First-principles data

Compound  Symmetry  Case  Theory  Result
C12H14Cl4N4O2Pt  P-1  under 6 GPa  rVV10  calculated smallest direct gap 1.562 eV
carbon dioxide (CO2)  P42/mnm  under 4 GPa  r2SCAN+D3(BJ)  median energy of the optical transitions 10.03 eV
Sc3SnO2  P63/mmc  at the lattice parameters of Sc3SnN2  SevenNet-l3i5 (machine-learned potential)  shear modulus (Hill average) 60.81 GPa; Young's modulus (Hill average) 157.5 GPa; elastic constant C11 191.3 GPa; elastic constant C12 91.50 GPa; elastic constant C13 90.32 GPa; elastic constant C33 229.5 GPa
ordered Li3As0.5Sb0.5  P-6m2  -  r2SCAN meta-GGA  volume 18.0 Å³/atom